Calculated properties

| crystal | symmetry | functional | atomisation energy per atom [eV atom⁻¹] | experiment |
|---|---|---|---|---|
| Ti₄Ni₂O | Fd3̄m | r2SCAN+rVV10 | 5.79 | - |
| LaTi2Al20 | Fd-3m | r2SCAN+rVV10 | 4.11 | - |
| fersmite (calcium metaniobate) | - | r2SCAN+rVV10 | 6.82 | - |
| L12 trinickel aluminide | - | DFT (r2SCAN) | 4.81 | cohesive energy 4.62 eV per atom (L1_2) |